Simulation summary

DFT (r2SCAN) predicts that RbFeZnP$_{2}$ (space group #66) has a magnetic moment per atom of 0.00 μB per atom.
r2SCAN+rVV10 gives RaThBr$_{6}$ (space group #2) a magnetic moment per atom of 0.00 μB per atom.
DFT (r2SCAN) predicts that CsHgIrF6 (space group Imma) has a magnetic moment per atom of 0.00 μB per atom.
DFT (r2SCAN) gives YMnZn (space group #189) a magnetic moment per atom of 0.48 μB per atom.